Task: estimate the r²SCAN+rVV10 on rev-vdW-DF2 geometries result for an ordered monolayer of the sulfonic acid C12H26O3S (R-SO3H → RSO3* + ½ H2, R = dodecyl) on bare Cu(100) surface (5.26 molecules per nm², 2 per cell) (remark: not checked against measurements).
Answer: ΔE_rxn per molecule (vs uncoated surface + gas, negative if favourable) -2.47 eV and work function of the surface without the monolayer 4.66 eV

Task: estimate the r²SCAN+rVV10 on rev-vdW-DF2 geometries result for an ordered monolayer of the phosphonic acid C11H25O3P (R-PO(OH)2 → RPO3H* + H*, R = undecyl, H* on a surface anion) on bare α-Al2O3(0001) (3.41 molecules per nm², 2 per cell) (remark: not checked against measurements; protons moved, so the layer isn't quite the equation's product; includes a rearrangement of the surface).
Answer: ΔE_rxn per molecule (vs uncoated surface + gas, negative if favourable) -4.57 eV

Q: What does BEEF-vdW on rev-vdW-DF2 geometries give for an ordered monolayer of the sulfonic acid C8H18O3S (R-SO3H → RSO3* + ½ H2, R = octyl) on bare Mo(110) surface (4.09 molecules per nm², 2 per cell) (remark: not checked against measurements)?
A: The ΔE_rxn per molecule (vs uncoated surface + gas, negative if favourable) is -2.68 eV and the work function of the surface without the monolayer is 4.79 eV.

Q: What does r²SCAN+rVV10 on rev-vdW-DF2 geometries give for an ordered monolayer of the amine C12H27N (R-NH2 → RNH2*, R = dodecyl) on bare (100) surface of TiN (3.2 molecules per nm², 2 per cell) (remark: not checked against measurements)?
A: The ΔE_rxn per molecule (vs uncoated surface + gas, negative if favourable) is -1.97 eV and the work function of the surface without the monolayer is 2.79 eV.